First-principles data

r2SCAN meta-GGA gives a (100)-oriented O'3-sodium nickelate surface (film 5.0 angstroms in thickness) a largest spin moment on one atom of 0.632 μB.

HISS gives triclinic AgCuNi6 (P-1, triclinic) a density of states within about 0.4 eV of the Fermi level of 0.157 states/eV per atom, a spin polarisation near the Fermi level of 26.92 % and a largest spin moment on one atom of 0.902 μB.

DFT-LDA gives a (11-20) slab of CsF6Pt (thickness ≈ 8 Å, indices referred to the ordered cell, Br substituted for the outermost F) a work function of 6.15 eV.

HSE06 hybrid DFT predicts that As_Te (site 4 of 4) in rhombohedral Cd5Te6Zn (R3, rhombohedral) (1 out of 12) has a calculated widest gap near the Fermi level of 1.460 eV and a calculated gap between filled and empty levels of 0.000 eV.